First-principles data

Q: What does r2SCAN give for the (131) face of Bi3 Ca2 F20 K3 Sr2 in Cmmm?
A: The surface energy per unit area is 0.4 J m-2.

Task: estimate the r2SCAN result for the (01-18) face of Ba3 O8 V2 in R-3m.
Answer: surface energy per unit area 0.7 J m-2

Task: estimate the r2SCAN result for the (310) surface of CdSc2S4 in Fd-3m.
Answer: surface energy per unit area 0.8 J m-2

Q: What does r2SCAN give for the (1-20) face of Mg12 Se13 Te13 Tl2 Zn12 in P1?
A: The surface energy per unit area is 0.4 J m-2.